DFT results

| Crystal | Symmetry | Functional | Remark | Formation energy [eV/atom] |
|---|---|---|---|---|
| Hg7S2Te5 | R3m | GAM | doubtful: it includes the strain energy of another functional's geometry | 0.04 |